DFT results

According to HSE06, interstitial Ag (Ag_i) in α-Al2O3 in R-3c (charge 0, spin 1/2, about C3 symmetry, nucleus: O with 3 Al at 1.80 to 1.90 Å and 1 Ag at 2.22 Å, 2.46 Å from the atom with the most spin, mean of 3 alike) (remark: this charge is never the stable one) has an isotropic part of the ¹⁷O hyperfine tensor of -150 MHz, an A_dip(¹⁷O) (A∥ = A_iso + 2A_dip) of -16.0 MHz, a ¹⁷O nuclear quadrupole coupling e²Qq/h of 2.52 MHz, a quadrupolar asymmetry parameter η_Q of 0.85, a Voronoi spin population of the atom of 0.108 electrons and a N_s↑ − N_s↓ in the atom's PAW sphere of 0.016 electrons.